Bi2Te2O, two-dimensional crystal / DFT (PBE) / mean nearest-neighbor separation: 2.828 angstrom / thickness d from the bottommost to the topmost atom: 6.855 angstrom / a-axis lattice constant: 4.097 angstrom / mean distance between the oxygen site and the 3 closest atoms: 2.427 angstrom